compound & space group & functional & density [g/cm³] & energy above competing phases [meV/atom] & cohesive energy [eV/atom] & states at Fermi level [per eV per atom] \\
\hline
B$_9$C$_3$N$_8$ & P-4m2, no. 115 & r²SCAN & 3.43 & 112 & 6.84 & 0.03 \\